Computed values

Q: What does vdW-DF2 give for the niobium palladium arsenide Nb$_5$Pd$_4$As$_4$ (space group I4/m, #87)?
A: The density of states within about 0.4 eV of the Fermi energy is 0.515 states/eV per atom.

Q: What does DFT-HSE06 give for W$_4$C$_3$Si (space group P6$_3$/mmc, #194)?
A: The density of states within about 0.4 eV of the Fermi energy is 0.379 states/eV per atom.